Calculated properties

Compound & Symmetry & System & Method & Remark & Relative change in the (0001) interplanar spacing [%] \\
\hline
rhombohedral Al$_{4}$NiLaGe$_{2}$ & R$\bar{3}$m, #166 & +1% equibiaxial strain in (0001) & r2SCAN & - & -0.513 \\
Pb3Zn2Se5 & R3m & +1% biaxial strain in the (0001) plane & r²SCAN+rVV10 & - & -1.003 \\
trigonal AlGaTeS & P3m1, #156 & -1.6% equibiaxial strain in (0001) & r²SCAN+D3(BJ) & - & 1.150 \\
rhombohedral Pd$_{3}$Si$_{2}$ & R$\bar{3}$m, #166 & -2.4% equibiaxial strain in (0001) & r2SCAN & - & 1.699 \\
trigonal Hf$_{3}$SSe$_{2}$Te$_{3}$ & P3m1, #156 & -4.5% equibiaxial strain in (0001) & r²SCAN+D3(BJ) & - & 2.165 \\
trigonal Se & - & +3% equibiaxial strain in (0001) & r²SCAN+D3(BJ) & - & -1.177 \\
trigonal Mn$_{2}$CaAs$_{2}$ & P$\bar{3}$m1, #164 & +3% equibiaxial strain in (0001) & r2SCAN & not the ground state & -1.855 \\
rhombohedral Ga$_{3}$B$_{2}$P$_{3}$Sb$_{2}$ & R3m, #160 & +1% equibiaxial strain in (0001) & r2SCAN & - & -0.361 \\
rhombohedral Sn$_{2}$CdPb$_{2}$S$_{5}$ & R$\bar{3}$m, #166 & +0.75% equibiaxial strain in (0001) & r2SCAN & - & -0.792 \\
NiCN2 & R-3m & -1.5% biaxial strain in the (0001) plane & HSE06 & - & 0.632 \\
hexagonal InScS$_{2}$ & P6$_{3}$/mmc, #194 & -4.5% equibiaxial strain in (0001) & HSE06 & - & 2.063 \\
rhombohedral In$_{2}$Zn$_{3}$O$_{6}$ & R3m, #160 & +1.5% equibiaxial strain in (0001) & HSE06 & - & -1.286 \\
Pb3SnS4 & R-3m & +1.2% biaxial strain in the (0001) plane & r2SCAN & - & -1.232 \\
wurtsalt ZrZnN$_{2}$ & - & -1.5% equibiaxial strain in (0001) & r2SCAN & - & 0.781 \\
hexagonal CoTiGe & P$\bar{6}$2m, #189 & +1.2% equibiaxial strain in (0001) & PBEsol & - & -1.428 \\
rhombohedral ZnMgO$_{2}$ & R3m, #160 & -1.5% equibiaxial strain in (0001) & PBEsol & - & 1.135 \\